* BiSbTe3 in P2/m, #10, Cl at an interstitial site (Cl_i), alloy with an ordered atomic arrangement: hybrid DFT (HSE06) shortest Cl–Te separation, defect charge +1 2.68 Å, shortest Cl–Bi separation, defect charge -1 2.97 Å